Simulation summary

When ScAuPd$_{4}$ (F$\bar{4}$3m) (same cell size and shape as ErAuPd$_{4}$) is calculated with PET-OMat-S (machine-learned potential), the Hill-averaged shear modulus G$_{H}$ is 44.83 GPa, the VRH Young's modulus is 119.4 GPa, the stiffness matrix element C11 is 165.3 GPa, the stiffness matrix element C12 is 95.05 GPa, the stiffness matrix element C44 is 52.77 GPa and the VRH Poisson's ratio is 0.332.
When Mn$_{2}$Fe$_{5}$Pt (Imm2) (same cell size and shape as Mn$_{2}$Fe$_{5}$Ni) is calculated with HSE06 (remark: doubtful: the cells may be in different spin or electronic states, so their differences needn't come from the stated change), the density of electronic states g(E) within roughly 0.2 eV on either side of the Fermi level is 0.587 states/eV per atom.